Computed values

RPBE//rev-vdW-DF2 predicts that O<sub>2</sub> on the (211) surface of rhodium (remark: the same calculation in rev-vdW-DF2 missed its lab check; some starts fell apart, so it may be short-lived) has an adsorption energy, with more negative values meaning stronger binding of -1.64 eV and an energy of formation from H<sub>2</sub>O(g) and H<sub>2</sub>(g) of 3.08 eV. r2SCAN meta-GGA gives tetragonal (P42/nmc) ZrO2 with S on 3.12% of the anion sites (stress-free, Zr32O62S2 cell) (remark: not checked against measurements; the tetragonal cell is distorted, and is tetragonal only on average) an average ion-clamped dielectric constant ε<sub>∞</sub> of 5.20. r²SCAN+rVV10 on rev-vdW-DF2 geometries predicts that an ordered monolayer of the phosphonic acid C11H25O3P (R-PO(OH)2 → RPO3H* + ½ H2, R = undecyl) on bare Cu(100) surface (5.26 × 10¹⁴ molecules/cm², 2 per cell) (remark: this kind of calculation missed its lab check; such changes were mostly too negative; a proton has passed between the heads, so the equation gives their average form) has a work function change upon coating of -0.85 eV. rev-vdW-DF2 gives an adlayer of C6H6 on Ru(10-11) (1.59 nm² cell) (remark: a forced packing, past saturation) an electron work function at a surface coverage of 3.2 nm⁻² of 3.59 eV and an average net Bader charge on each adsorbate at 3.2 nm^-2 of -0.54 e. harmonic transition-state theory on rev-vdW-DF2 gives ZnCl_ads → Zn_ads + Cl_ads on the (110) surface of tungsten (remark: this method missed its lab check on barriers; the saddle is mainly another motion than the bond's breaking) a log10 of the forward rate coefficient in s⁻¹ at 200 °C of 12.0, a log10 of the forward rate coefficient in s⁻¹ at 300 °C of 12.0, a log10 of the forward rate coefficient in s⁻¹ at 400 °C of 12.1 and a log10 of the backward rate constant in site⁻¹ s⁻¹ at 300 °C and unit coverages of 7.9. r²SCAN-D4//ωB97X-D3(BJ) predicts that the gas-phase dissociation CH3CHFCH3 → CH3CHFCH2 + H (parent molecule: 2-fluoropropane) (remark: not checked against measurements) has a BDE at 0 K of 4.15 eV. LAK on r²SCAN geometries gives an O atom (neighbours Zn at 1.94 Å (which has 4 O), Zn at 1.97 Å (4 O), In at 2.04 Å (4 O); 2.31 Å from the defect) at interstitial H (charge 0; as H on metal; nearest metals Zn at 1.7 Å, In at 2.3 Å, Zn at 2.5 Å, Ga at 2.6 Å and Ga at 3.2 Å) in amorphous In-Ga-Zn oxide (In:Ga:Zn = 1:3:6) (remark: a learned potential made the glass; the structure isn't a minimum in HSE06; this form is never the stable one in HSE06) an isotropic ¹⁷O hyperfine constant a<sub>iso</sub> of -58.0 MHz, a ¹⁷O HFC tensor principal value of least magnitude of -17.0 MHz, a principal ¹⁷O HFCC (middle in magnitude) of -18.0 MHz and a principal ¹⁷O hyperfine coupling constant of largest magnitude of -140 MHz. transition-state theory on ωB97M-V//r²SCAN+rVV10 gives the reaction [C6H5S]* + HfCl4 → Cl* + [C6H5S]HfCl3 at a full inhibitor layer of benzenethiol (bound by PhSH + OH* → C6H5S* + H2O; 4.2 per nm²), less one molecule per cell, on amorphous HfO2 with 6.7 OH per nm² (1.19 nm² cell, gas at 10 Pa) (remark: not checked against measurements; from a constrained structure, not a true saddle; in the adsorbed product the ligand only bridges to the surface; one patch of a glass that a learned potential made; the products lie above the transition state; with estimated vibrations) a log10 of the net turnover frequency in s⁻¹ at 150 °C, neglecting competing reactions of 0.2, a log10 of the net turnover frequency in s⁻¹ at 250 °C, neglecting competing reactions of 3.5 and a log10 of the net turnover frequency in s⁻¹ at 350 °C, neglecting competing reactions of 3.5. r²SCAN+rVV10 predicts that the band of the Al-F stretch of F bonded to Al (3 modes per cell) on AlN(0001), with three F for every four top Al atoms (supercell cross-section 1.0 nm²) (remark: the slab has an unscreened polarization field) has an average interatomic distance in the bonds that stretch of 1.671 Å and a Cartesian interatomic force constant along the bond of 23.5 eV/Å². Experiment gives Ge (Fd-3m) a = 5.658 Å (diamond, table headed low temperature). DFT (PBEsol) predicts that diamond-cubic Ge [Fd-3m] has a lattice constant a of 5.701 Å. r²SCAN-D4//ωB97X-D3(BJ) gives the gas-phase ion-pair formation e⁻ + WOCl4(OH2) → WOCl4⁻ + H2O⁺ + e⁻ (remark: not checked against measurements) a thermochemical threshold E<sub>th</sub>(0 K) of 9.60 eV. LAK on r²SCAN geometries gives an O atom (bonded to 3 In and 1 Zn; 3.82 Å from the defect) at an O vacancy holding one H (charge +1; as H on metal; the missing O was bonded to 2 In and 2 Zn; nearest metals In at 2.1 Å, Zn at 2.2 Å, Zn at 2.6 Å, In at 2.6 Å and Zn at 3.3 Å) in non-crystalline In-Zn oxide of metal composition In:Zn = 2:1 (remark: such values missed their lab check; a learned potential made the glass) a ¹⁷O quadrupole coupling C_Q (eQV_zz/h) of 2.79 MHz. r²SCAN-D4//PBE0-D3(BJ) gives the gas-phase reaction GeMe3(OEt) → GeMe3(OH) + C2H4 (remark: not checked against measurements) a H<sub>TS</sub> − H<sub>reactants</sub> at 298 K, single step of 247.9 kJ mol⁻¹. HSE06 hybrid DFT predicts that an O vacancy with added 2 H near the interface of amorphous Al2O3 on amorphous InGaZnO4 (5.1 Å into the amorphous Al2O3 from interface 2) (remark: one site in one model; includes a wider rearrangement of the stack; a lower structure may be missing; the passivant doesn't stay bonded at the defect; an unsure charge correction; not checked against measurements) has a reaction energy of passivation with H<sub>2</sub> as the atomic reservoir, E<sub>F</sub> at midgap of amorphous InGaZnO<sub>4</sub> (negative if exothermic) of -3.35 eV. RPBE//r²SCAN+rVV10 predicts that the reaction SiCl2* → SiCl* + Cl* (decomposition of an adsorbed fragment; the group's Cl moves to a surface Ge atom that is bonded to its site) bridging neighbouring atoms of two dimers in one row (Ge and Ge) on Si(001) 2×1 surface with the first layer replaced by Ge, without co-adsorbates (periodic surface cell, 2.36 nm²) (remark: r2SCAN+rVV10 missed its lab check on barriers; the reference surface relaxed to a lower form) has an E<sub>a</sub> of 0.65 eV and a reverse barrier of 0.46 eV. PW6B95-D3(BJ)//ωB97X-D3(BJ) predicts that the gas-phase ligand exchange SnCl4 + Al(CH3)3 → Sn(CH3)Cl3 + Al(CH3)2Cl (remark: not checked against measurements) has an enthalpy change of the reaction at 298 K of -104.9 kJ mol⁻¹.